DFT results

| formula | symmetry | case | theory | remark | result |
|---|---|---|---|---|---|
| OH-covered Cu₂O(100) (5.6 bridging OH per nm²), a model for native Cu oxide | - | inhibitor layer of trimethoxy(propyl)silane (bound by Si(nPr)(OMe)3 + H* → SiC5H13O2* + CH4O), 1.43 nm² cell | r²SCAN+rVV10 | this method missed its lab check on layers' densities and losses; this layer may not form | differential reaction energy per molecule between coverages of 0 and 0.7 nm⁻² -0.95 eV; differential reaction energy per molecule between coverages of 0.7 and 1.4 nm⁻² -1.00 eV; differential reaction energy per molecule between coverages of 1.4 and 2.1 nm⁻² -0.59 eV; differential reaction energy per molecule between coverages of 2.1 and 2.8 nm⁻² -0.25 eV |
| O-covered Ir(111) (0.25 ML, fcc sites, 2×2) | - | O atom (bonded to H and C; donating an H bond to O) of intact adsorbed acetic acid, coverage 0.98 per nm² | r²SCAN ΔSCF on r²SCAN+rVV10 geometries | not checked against measurements; at best metastable, as a reacted form is lower | O 1s core-electron binding energy shift (ΔCEBE) from the O with bonded neighbours H and C in AcOH vapour, once the pre-adsorption work function is added to the surface value -1.25 eV; initial-state part of the O 1s shift (relative to O bonded to H and C in gaseous AcOH, after adding the adsorbate-free surface's work function) 1.33 eV; final-state (screening) part of the O 1s shift (relative to O bonded to H and C in gaseous AcOH, after adding the adsorbate-free surface's work function) -2.58 eV |
| surface reaction SiHOCH(CH₂N(CH₃)₂)(CH₃)(ads) → SiOCH(CH₂N(CH₃)₂)(CH₃)(ads) + H(ads) on NiSi(111) (Ni/Si termination) | - | - | optB88-vdW//rev-vdW-DF2 | the same calculation in rev-vdW-DF2 missed its lab check; the surface itself rearranges; the saddle has no imaginary mode on a rigid slab | activation energy from the adsorbed reactant 0.21 eV |
| clean GaAs (110) facet | - | reaction Be (adatom) + Ga (top layer) → Be (top layer) + Ga (adatom) (an adatom's exchange into the top layer), 1.35 nm² cell | r²SCAN+rVV10 | not checked against measurements | E_rxn -0.71 eV |
| bare Ru(0001) slab | - | C atom (in CO; bonded to O, and to Ru of the surface; one of 2 alike) of the adsorbed product of the step Co(C5H5)(CO)* → Co(C5H5)* + CO* (earlier: CoCp(CO)2 dissociates at its bond to CO), coverage 0.99 per nm² | r²SCAN ΔSCF on r²SCAN+rVV10 geometries | not checked against measurements; not fully relaxed in its magnetic state; may be in another magnetic state; the product may have lower forms | ΔEB(C 1s) relative to C bound to O and Co in CoCp(CO)2 gas after adding Φ of the adsorbate-free surface -2.17 eV; initial-state part of the C 1s shift (relative to C bonded to O and Co in gaseous CoCp(CO)2, after adding the adsorbate-free surface's work function) 0.66 eV; final-state (screening) part of the C 1s shift (relative to C bonded to O and Co in gaseous CoCp(CO)2, after adding the adsorbate-free surface's work function) -2.83 eV |
| Mo(110) surface with a 1/2 ML (2×1) oxygen overlayer in threefold sites | - | reacted HexSH (split into C6H13S (on Mo) and H (on Mo)), coverage 0.89 per nm² | r²SCAN on r²SCAN+rVV10 geometries | other products may be lower | WF after adsorption 4.32 eV |
| ordered Hf₀.₅Zr₀.₅O₂ | Pc, monoclinic | gallium–vacancy defect pair (GaHf–VO), polar orthorhombic phase, Hf and Zr in alternate (001) planes, charge +1, on the O site with 2 Hf at 2.04 to 2.14 Å and 1 Zr at 2.17 Å, atom: Ga with 6 O at 1.89 to 2.46 Å, part of the defect | r²SCAN ΔSCF | such values missed their lab check, which had only other elements | Ga 2p XPS chemical shift vs. Ga on the Hf site (q = -1) 0.27 eV; initial-state component of the Ga 2p XPS chemical shift, referenced to gallium substituting for hafnium in the -1 charge state 0.26 eV; final-state relaxation contribution to the Ga 2p BE shift (reference: Ga on the Hf sublattice at charge -1) 0.01 eV |
| α-quartz SiO2 | P3221 | Hf on Si's site next to a vacancy of O, net spin 1 μB at charge +1 and 0 μB at charge 0 | HISS | one charge is never the lowest (negative U); such barriers missed their lab check, and real ones can be far lower | hole capture barrier Eb (classical, CCD, initial charge state q = 0) 0.60 eV; ΔEb for h⁺ capture (Marcus), initial charge state 0 0.40 eV |
| V3B2 | P4/mbm | - | PBEsol + Boltzmann transport | the same calculation in r2SCAN missed its lab check | phonon-limited electrical resistivity along a at 373 K 15.5 micro-ohm cm; electron-phonon resistivity at 373 K along [001] 9.10 micro-ohm cm; phonon-limited electrical resistivity at 373 K, averaged over directions 12.6 micro-ohm cm |
| amorphous multicomponent oxide with In, Ga and Zn cations in a mole ratio of 1:1:2 | - | Zn atom (neighbours O at 1.90, 1.92, 2.00 and 2.06 Å; nearest metal Zn at 2.76 Å; 4.83 Å from the defect) at an O vacancy (charge +1; the missing O was bonded to 1 In, 1 Ga and 2 Zn; nearest metals In at 1.8 Å, Zn at 2.4 Å, Zn at 2.4 Å, Ga at 2.7 Å and Zn at 3.4 Å) | HSE06 on r²SCAN geometries | not checked against measurements; a learned potential made the glass; the isotropic part lacks core polarization; this form is never the stable one in HSE06 | ⁶⁷Zn isotropic hf coupling 6.4 MHz; ⁶⁷Zn hyperfine coupling Axx (smallest-magnitude principal value) 5.9 MHz; ⁶⁷Zn hyperfine principal value (intermediate in magnitude) 6.0 MHz; ⁶⁷Zn hyperfine tensor eigenvalue of greatest magnitude 7.3 MHz |
| TiF₄ + AlCl₃ → TiClF₃ + AlCl₂F (gas-phase ligand exchange) | - | - | r²SCAN-D4//ωB97X-D3(BJ) | not checked against measurements | H(products) − H(reactants) at 298 K 2.5 kJ/mol |
| zirconium–silver neutral-atom pair in isolation | - | lowest electronic state found, spin-unrestricted | scalar-relativistic Hartree-Fock | unlike r2SCAN's | number of spin-up minus spin-down electrons with the atoms 0.3 Å apart 3; number of spin-up minus spin-down electrons with the atoms 0.45 Å apart 3; number of spin-up minus spin-down electrons with the atoms 0.5 Å apart 5; number of spin-up minus spin-down electrons with the atoms 1.3 Å apart 5 |
| aqueous [SeO2(OH)2] | - | tetrahedral, singlet | ωB97M-V/SMD//B3LYP-D4 with no outer waters | - | lowest Wiberg bond index (WBI) among the selenium–oxo bonds 1.17; largest Wiberg index of the Se–oxido bonds 1.18; lowest Se–OH WBI 0.73; maximum Se–OH Wiberg bond index 0.74 |
| amorphous multicomponent oxide with In, Ga and Zn cations in a mole ratio of 1:1:4 | - | O atom (bonded to 1 In and 3 Zn; 3.95 Å from the defect) at interstitial H (charge -1; as a hydroxyl; nearest metals Zn at 2.4 Å, Zn at 2.5 Å, Ga at 2.5 Å, Ga at 2.8 Å and In at 3.2 Å) | r²SCAN | not checked against measurements; a learned potential made the glass; it may ionize in a larger cell; metals trap two of the electrons, and in HSE06 such forms are almost never as stable as charge +1; includes a lasting rearrangement of the glass; without the cell's charged background, about 0.2 eV higher per unit of positive charge; with the core hole its sign may differ | O 1s binding energy shift without final-state effects, relative to the O average in the defect-free film -0.06 eV; change in the atom's initial-state O 1s binding energy on introducing the defect -0.16 eV |
| amorphous HfO₂ surface bearing 6.7 OH groups per nm² | - | reaction O-H* + Hf(MeCp)2Me(OMe) → O-Hf(MeCp)2Me* + MeOH (Hf(MeCp)2Me(OMe) = methoxo(methyl)bis(methylcyclopentadienyl)hafnium) at a full inhibitor layer of aniline (bound by aniline + OH* → C6H6N* + H2O; 4.2 per nm²), less one molecule per cell,, 1.19 nm² cell, gas at 10 Pa | transition-state theory on HSE06-D3(BJ)//r²SCAN+rVV10 | not checked against measurements; a surface atom is drawn up, over an unknown barrier; an unconfirmed saddle; one patch of a glass that a learned potential made; with estimated vibrations | Arrhenius activation energy Ea with the adsorbed state as initial state, T = 250 °C 2.29 eV; log10 of the first-order rate constant for reaction of the adsorbed species, in s⁻¹, at 250 °C -11.3; log10 of the reverse rate constant in s⁻¹ at 250 °C 5.7; log10 of the reaction probability per impingement at T = 250 °C -21.5 |
| adsorbed W cluster of size n = 4 on an isolated MoS₂ monolayer with a 1/16 fraction of S vacancies in its top S plane | - | unreacted with the surface | rev-vdW-DF2 | the same calculation in r2SCAN+rVV10 missed its lab check; rests on an intact structure that is metastable against reacting with the surface; the flat form isn't level | energy of the heaped or upright form less the flat-lying form -0.54 eV |